r2SCAN run on U₂Zr in P6/mmm, No. 191 finished: V/N = 20.6 A^3/atom